## SrLaCuSi3 [Fmmm, no. 69]
DFT-r2SCAN results
formation energy per atom: -0.7 eV atom⁻¹

## V4Ni2N [Fd-3m, no. 227]
DFT-r2SCAN results
formation energy per atom: -0.6 eV atom⁻¹